First-principles data

## melt-quenched amorphous (SiO<sub>2</sub>)<sub>0.646</sub>(MgO)<sub>0.296</sub>(Al<sub>2</sub>O<sub>3</sub>)<sub>0.058</sub>
r²SCAN+rVV10 results
remark: a learned potential made the glass
density: 2.61 g/cm³

## melt-quenched amorphous Ga<sub>8</sub>As<sub>31</sub>Se<sub>61</sub>
a learned potential results
density: 4.341 g/cm³
number density: 33.965 atoms/nm³
mean coordination: 2.516